Calculated properties

Formula, Space group, Functional, net magnetization [μ_B/atom]
Nb₂TaBa₂TlO₁₀, #63, DFT-r2SCAN, 0.0
Zr₁₀Sc₃YO₂₆, #2, r2SCAN+rVV10, 0.0
Ti₃Sc₂Ge₄, #62, DFT-r2SCAN, 0.2
orthorhombic Bi₂Se₃, -, vdW-DF-cx, 0.0
NaLaMgTeO6, P21, DFT-r2SCAN, 0.0
GaNi₂Si₃, #160, DFT-r2SCAN, 0.0
CaY7Ag2GeSi6As3, Cm, DFT-r2SCAN, 0.0
ScGeTe₃, #148, vdW-DF3-opt2, 0.0